First-principles data

TiGeO4 (space group Cmmm)
functional: r2SCAN
r.m.s. amplitude of vibration of titanium parallel to the a axis at 298 K: 0.069 Å
rms displacement of Ti along the b axis at 298 K: 0.063 Å
rms thermal displacement of Ti atoms parallel to c at 298 K: 0.061 Å
r.m.s. amplitude of vibration of germanium parallel to the a axis at 298 K: 0.058 Å
rms displacement of Ge along the b axis at 298 K: 0.056 Å
rms thermal displacement of Ge atoms parallel to c at 298 K: 0.047 Å